Calculated properties

| Crystal | Space group | Theory | Calculated widest gap near the Fermi level [eV] | Calculated gap between filled and empty levels [eV] |
|---|---|---|---|---|
| BeAs2 | P21/c | GW (G0W0@r²SCAN) | 1.281 | 1.281 |